DFT results

Ge on Sn's site in rutile SnO2 [P42/mnm] (neutral, 1e20 defects/cm³, averaged over directions) was studied in HSE06 (partly with r2SCAN force constants) + T-matrix and Boltzmann transport (remark: the same calculation in r2SCAN missed its lab check), where its suppression of the phonon thermal conductivity at room temperature equals 9.0 % and its Δ(1/κ) at room temperature equals 2.1 m K/kW.